First-principles data

- ScCu₂ in I4/mmm, (1 1 0) slab: RPBE activation barrier E_a for dissociating gaseous NH₃ on the surface, calculated with the RPBE functional 0.29 eV, RPBE energy barrier for NH₃ dissociation from the molecularly adsorbed state 1.11 eV, E_TS for NH₃ dissociation in RPBE 0.29 eV, non-dissociative NH₃ adsorption energy with the RPBE functional -0.82 eV, DFT-RPBE energy of side-by-side NH₃ dissociation products -0.91 eV
- Pt₆B₂Bi in R-3m, (0001) slab: learned potential, on a structure that it relaxed and DFT didn't carbon adatom adsorption energy E_ad predicted by an ML potential on its own relaxed structure 3.37 eV
- YWN₃ in R3c: r2SCAN meta-GGA E_form -1.18 eV per atom
- AcCuSi in P-6m2: r2SCAN meta-GGA computed bandgap 0.00 eV
- LiLaSiS₄ in Ama2, interstitial hydrogen: r2SCAN+rVV10, against HSE06's band edges donor energy level below the bottom of the conduction band 1.49 eV, energy of the defect's acceptor level (E_VBM = 0) 2.06 eV, trap depth of the deepest defect level, relative to the nearest band edge 1.49 eV
- BaLaCuO₄ in C2/m: r2SCAN meta-GGA E_form -2.45 eV per atom
- Li₂SrO₂ in P-3m1, oxygen-site vacancy: the study of a defect in DD-RSH-CAM (on r2SCAN's structures) anion vacancy donor level below the conduction band minimum (DD-RSH-CAM) 2.48 eV, defect acceptor level above the VBM (DD-RSH-CAM) 7.06 eV, min(E_T − E_V, E_C − E_T) for the deepest defect level in DD-RSH-CAM 3.76 eV
- AgBiCr2O8 in I-4, (112) surface: band alignment in G0W0 (on r2SCAN's bands) ionization energy (G0W0) 7.65 eV, G0W0 electron affinity 5.23 eV